* potassium lithium cadmium sulfide KLiCdS2 (I-4m2): HSEsol net magnetization 0.0 μB/atom
* NaSCN (Pnma): DFT (PBE) E_form -0.4 eV/atom [measured: formation enthalpy = -39.94 kcal/mol (298 K)]
* cubic PbZrO3: HSE06 with spin-orbit coupling calculated bandgap energy 3.1 eV
* Ba2SbI (R-3m): DFT (PBE) E_form -1.4 eV/atom
* calcium cobalt iron oxide Ca2CoFeO6 (P21/c): hybrid DFT (HSE06) Heyd–Scuseria–Ernzerhof (HSE06) energy gap Eg 0.55 eV
* intermetallic LiCaAu (F-43m): DFT (r2SCAN) density ρ 5.23 g cm⁻³, E_coh 2.84 eV/atom, N(EF) 0.373 per eV per atom
* CaCr2O4 spinel: r2SCAN+U calculated direct gap Eg^dir 3.01 eV
* rubidium cobalt oxide Rb2CoO3 (Cmcm): hybrid DFT (HSE06) maximum local magnetic moment 2.97 Bohr magnetons, μ0M 0.00 T, energy change from FM to the most stable non-FM ordering -253 meV per magnetic atom
* potassium manganese iron fluoride KMnFeF7 (C2/c): r2SCAN+U maximum local magnetic moment 3.99 Bohr magnetons, μ0M 0.00 T, energy change from FM to the most stable non-FM ordering -24 meV per magnetic atom
* uranium hafnium tantalum carbide UHfTa2C4 (R-3m): DFT (PBE) density ρ 13.95 g cm⁻³, E_hull (compound itself excluded from the hull) -3 meV per atom, E_coh 8.20 eV/atom, N(EF) 0.56 per eV per atom
* U3P2S (P-3m1): DFT (r2SCAN) (remark: the crystal is unstable) exothermicity of the reaction with ice 2.86 eV per molecule
* zirconium vanadium nitride ZrV2N2 (P-421m): DFT (PBE) atomic volume 11 Å³ per atom
* scandium phosphide Sc2P (R-3m): DFT (r2SCAN) atomic volume 22 Å³ per atom
* CsV2NSe2 (P4/mmm): r2SCAN+rVV10 atomic volume 21 Å³ per atom
* BeGa2S4 (I-4): HSEsol net magnetization 0.0 μB/atom
* Ca2GdMg2 (I4/mmm): DFT (PBE) E_form -0.1 eV/atom